Simulation summary

AlCsH4 (F-43m)
functional: PET-OMAD-S (machine-learned potential)
remark: without LO-TO splitting
top zone-centre optical mode: 1726 cm-1